* Rh₃Zn in Pm3̄m: PBEsol density of states N(E) averaged over approximately EF ± 0.2 eV 1.157 states/eV per atom, average band velocity magnitude at EF 3.273 10⁵ m/s, orientationally averaged unscreened plasma frequency 5.889 eV, bulk resistivity × MFP, directional mean 6.162 10⁻¹⁶ Ω m²